Computed values

V_Si near the interface of SiO2 on the 4H polytype of SiC, (1-100) face, d = 0.2 Å into 4H-SiC (interface 2), bonds to 3 C + 1 O by HSE (remark: one site in one model; the defect moves or rebonds away from this site; this method missed its lab check) => ε_vert(+1 → 0) − E_VBM of 4H-SiC 2.20 eV, Franck-Condon shift in the final state of the +1 → 0 charge transition 0.46 eV, ε_vert(0 → +1) − E_VBM of 4H-SiC 1.12 eV, Franck-Condon shift in the final state of the 0 → +1 charge transition 0.61 eV, mass-weighted distortion ΔQ (+1/0) 2.3 amu^½ Å